With DD-PBE0 on HSE06 geometries, we obtain for the O_i–O_i pair in monoclinic HfO2 (charge +1, spin 1/2, about C1 symmetry, nucleus: O with 1 O at 1.46 Å and 3 Hf at 2.17 to 2.29 Å, part of the defect, 4.71 Å from the atom with the most spin) an isotropic ¹⁷O HFCC of 0.09 MHz, a uniaxial hyperfine constant b of the oxygen-17 nucleus (A∥ = a + 2b) of -0.07 MHz, an e²qQ/h for ¹⁷O of -17.8 MHz and a Voronoi spin population of the atom of 0.000 electrons. Calculations on the band of the wag of BH2 bonded to Ge and Si (mixed with the Ge-B stretch of BH2 bonded to Ge and Si; bend of SiH bonded to B and two Si; the lower in wavenumber of 2 such; one mode per cell) at the reacting site after the step BH3(g) → BH2* + H* (at the two atoms of one dimer (bare Si and bare Ge)) on (001) face of silicon (2×1 structure, rest of the surface covered with H) (2.4 nm² per periodic cell) with DFT (PBEsol) (remark: not checked against measurements; the product may have lower forms) yield an out-of-plane IR intensity per cell of 0.6 km/mol. Calculations on the gas-phase reaction PH3 + NH3 → PH2(NH2) + H2 with ωB97M(2)//PBE0-D3(BJ) (remark: not checked against measurements; the barrier from the reactants' complex may be much higher) yield an apparent enthalpy barrier of the single step at 298 K, relative to infinitely separated reactants of 266.0 kJ/mol. With harmonic transition-state theory on r²SCAN+rVV10//rev-vdW-DF2, we obtain for the reaction Rh(acac)3* + H* → Rh(acac)2* + Hacac* on Rh(111) precovered with 7.6 H per nm² (1.57 nm² cell, Hacac: acetylacetone (enol), acac: acetylacetonate) (remark: the same calculation in rev-vdW-DF2 missed its lab check on clean surfaces' barriers; the barrier may be too high, as the path starts above the reactants' lowest state; the energy of spin polarization is rev-vdW-DF2's; DFT didn't follow the whole path; the slab's lower magnetic state isn't used; may be too fast, as any rise to the separated fragments isn't counted) a 200 °C forward rate constant per site at unit coverages, log10(k/s⁻¹) of -9.2, a 300 °C forward rate constant per site at unit coverages, log10(k/s⁻¹) of -5.0 and a 400 °C forward rate constant per site at unit coverages, log10(k/s⁻¹) of -2.0. Calculations on EtCOOH adsorbed on amorphous Si2N2O with 1.7 NH2, 3.4 OH and 3.4 NH per nm² (associative (non-dissociative) adsorption at 0.85 nm⁻²) with rev-vdW-DF2//r²SCAN+rVV10 (remark: not checked against measurements; one small patch, and a learned potential made the glass; the surface is metastable, as it has a lower form) yield an adsorption energy, negative when adsorption is favourable of -0.90 eV. With RPBE//rev-vdW-DF2, we obtain for the reaction Ti(N(CH3)2)4* + H* → Ti(N(CH3)2)3* + HN(CH3)2* on Si-terminated C54-TiSi2(111) (remark: a lower path, on which other bonds change too, may exist; the barrier may be far too high, as the path may not begin at the reactant's lowest pose; only an estimate, as no saddle converged) a transition-state energy relative to the separately adsorbed reactants of 0.80 eV. With r²SCAN+rVV10, we obtain for a free-standing (011) slab of polar orthorhombic (Pca21) Hf0.5Zr0.5O2 with 8 cation layers (polar axis along c, alternating Hf and Zr planes, 1 HCl adsorbed per 37 Å² surface cell on each side) (remark: not checked against measurements) an energy of the uncleaved crystal above the bulk monoclinic phase (space group P21/c) of 38.7 meV per cation. With LAK on r²SCAN geometries, we obtain for heavily doped InP (F-43m) with 1.56% substitution of P by S ([S] = 3.1×10²⁰ cm⁻³) (regular array of uncharged dopant atoms, r2SCAN+rVV10-optimized cell of the undoped host, spin-orbit effects omitted) (remark: the same calculation in HSE06 missed its lab check) a calculated bandgap shift of the undoped host with the same number of added electrons and a uniform compensating background of -0.003 eV. Calculations on an S atom (in CHOS; bonded to C, and to 3 Ru of the surface) of reacted COS (turned into CHOS (with H from the slab, on Ru)) on 1 ML H(fcc)/Ru(0001) (adsorbed at a surface density of 0.99 × 10¹⁴ per cm²) with r²SCAN ΔSCF on r²SCAN+rVV10 geometries (remark: its lab check passed, but had no case like this; other products may be lower) yield an E_B(S 2p3/2) (E_F = 0, calibrated to one experimental line) of 162.20 eV. Calculations on the (3 2 -3) surface of WSi2 (C11b structure, unreconstructed, vicinal to (110)) with DFT (PBEsol) (remark: not checked against measurements) yield an E_vac − E_F of 4.42 eV. Calculations on the gas-phase dissociative electron attachment e⁻ + InMe(iPr) → In(iPr)⁻ + CH3 with ωB97M-V//ωB97X-D3(BJ) (remark: not checked against measurements) yield a thermodynamic energy threshold E_thr at 0 K of 0.96 eV. With r²SCAN+rVV10//rev-vdW-DF2, we obtain for the reaction 3/2 MoSi2(s) + MoO2Br2(g) → 1/2 Mo5Si3(s) + SiO2(s) + 1/2 SiBr4(g) (remark: this method missed its lab check, putting depositions too far uphill) an electronic reaction energy ΔE_r of -4.63 eV, a reaction Gibbs energy at 200 °C with all gaseous species at partial pressures of 1 bar of -3.96 eV, a reaction Gibbs energy at 300 °C with all gaseous species at partial pressures of 1 bar of -3.84 eV and a reaction Gibbs energy at 400 °C with all gaseous species at partial pressures of 1 bar of -3.71 eV. Calculations on Mo(HBr)(NH)Br2* dissociation to Mo(NH)Br2* + HBr* on β-Mo2N(001) (Mo/N termination) with harmonic transition-state theory on optB88-vdW//rev-vdW-DF2 (remark: the same calculation in rev-vdW-DF2 missed its lab check on barriers; the saddle has no imaginary mode on a rigid slab) yield a 200 °C forward rate constant, log10(k/s⁻¹) of 10.8, a 300 °C forward rate constant, log10(k/s⁻¹) of 11.1, a 400 °C forward rate constant, log10(k/s⁻¹) of 11.3 and a base-10 logarithm of the per-site reverse rate constant in s⁻¹ at 300 °C and unit coverages of 9.9. With DD-RSH-CAM, we obtain for Er on Si's site in zinc-blende GeSi [F-43m] (remark: this method missed its lab check) a highest stable charge state of 1 e and a q_min (lowest stable charge state) of -1 e. With r2SCAN meta-GGA, we obtain for Ga+Nb co-substituted HfO2 with the tetragonal P42/nmc structure (cation-site fractions: 12.5% Ga, 12.5% Nb) (zero stress, one Hf24Ga4Nb4O64 special quasirandom structure (SQS)) (remark: not checked against measurements; the tetragonal cell is distorted, and is tetragonal only on average) a minimum pseudocubic lattice parameter of 5.012 Å, an intermediate pseudocubic lattice constant of 5.029 Å and a longest edge of the pseudocubic cell of 5.307 Å. With HSE06 hybrid DFT, we obtain for an added Si atom (bonded to 4 Si at 2.17 to 2.24 Å; 6.4 Å into the 4H-SiC from the interface at the Si face (0001) of 4H-SiC) at Si on C's site (charge +1; spin moment 1 μB; 6.4 Å into the 4H-SiC from the interface at the Si face (0001) of 4H-SiC) in a stack of SiO2/4H-SiC (polar faces) (remark: one small model of the interface; not converged with the cell's size) an IAO partial charge on Si in the ground state of -0.12 e.